Calculated properties

Calculations on trigonal In6N2PAs3 in P3m1 with MACE-MPA-0 (machine-learned potential) yield a K0 of 63 GPa.

Calculations on Cd2HgZnTe4 in P3m1 with HISS yield a computed energy band gap of 1.34 eV.

With r²SCAN, we obtain for tetragonal Mo5V2Ta in I4/mmm a volume of 15.2 Å³/atom.

Calculations on tetragonal ZnIr2Ca2Si in P4mm with GGA-PBEsol yield a computed energy band gap of 0.00 eV.

With GGA-PBEsol, we obtain for Hf2SnN in R-3m (remark: without LO-TO splitting) a top zone-centre optical mode of 548 cm⁻¹.

Calculations on cubic RuLaNaH6 in F-43m with GGA-PBEsol yield a static εr of 12.3.

Calculations on orthorhombic ZnGePAs in I212121 with r²SCAN yield an E_f of -0.25 eV atom⁻¹.

With PET-OMAD-S (machine-learned potential), we obtain for trigonal In2B2AsP3 in P3m1 an E_f of 0.07 eV atom⁻¹.